TPSS run on HfTi3O8 (Immm) finished: calculated E_gap = 2.04 eV
PBE run on Al4B3P7 (Cm), under biaxial strain of +1% in the (001) plane finished: strain energy = 2.239 meV/atom, average in-plane stress (tensile positive) = 2.191 GPa
PET-OMat-S (machine-learned potential) run on TaSTe (F-43m) (remark: doubtful: the cell is unstable against strain in DFT) finished: speed of sound (longitudinal, polycrystalline) = 3.177 km s⁻¹, speed of sound (shear waves, polycrystal) = 1.401 km s⁻¹, Debye temperature from elastic wave velocities = 161.4 K
PET-OMat-S (machine-learned potential) run on MgNiO2 (R-3m) finished: volume = 9.5 A^3/atom
MACE-MPA-0 (machine-learned potential) run on MoRu2Co (P4/mmm) (remark: without LO-TO splitting) finished: ω_max(Γ) = 175 cm-1
GFN1-xTB (tight binding) run on zinc-blende BeSe (F-43m), +1% uniaxial strain along [110] finished: strain energy = 0.896 meV/atom, σ (uniaxial, tension positive) = 1.674 GPa
PBE run on BaMnSb2 (I4/mmm) finished: net spin moment = 0.00 Bohr magnetons per atom
MACE-MPA-0+D3(BJ) (machine-learned potential) run on LiAsBr4 (C2/m) finished: G_VRH = 9.83 GPa, VRH Young's modulus = 24.43 GPa, Poisson's ratio (Voigt–Reuss–Hill average) = 0.242